Computed values

- TiNbGaC (titanium niobium gallium carbide) (P-6m2): PET-OMAD-S (machine-learned potential) elastic constant C44 117.2 GPa, Poisson's ratio (Hill average) 0.223
- NiAs-type AlP, B_{Al}, 1/18 substitution: hybrid DFT (HSE06) density of states within about 0.4 eV of the Fermi level 0.115 states/eV per atom
- Ba4BiI5 (barium bismuth iodide) (Immm), V_{I}⁰ (4-fold site), 30-atom supercell, referenced to the pure elements: DFT (PBEsol) formation energy 3.63 eV
- Ti2TaGe2 (titanium tantalum germanide) (P4/mbm): BEEF-vdW formation energy -0.56 eV per atom
- Sc3InO6 (scandium indium oxide) (R-3): DFT (r2SCAN) lattice constant a 5.426 Å, lattice constant c 15.05 Å
- ZrRhCuSi2 (zirconium rhodium copper silicide) (F222): DFT (PBEsol) density of states within about 0.4 eV of the Fermi level 0.480 states/eV per atom
- intermetallic Zr2AgAl (I4/mmm): EAM (force field) shear modulus (Hill average) 21.21 GPa, Young's modulus (Hill average) 59.43 GPa, elastic constant C11 116.9 GPa, elastic constant C12 105.1 GPa, elastic constant C13 90.67 GPa, elastic constant C33 103.8 GPa
- Hf10MoGe5 (hafnium molybdenum germanide) (C2/m), dopants close together: r²SCAN+SOC density of states within about 0.4 eV of the Fermi level 0.596 states/eV per atom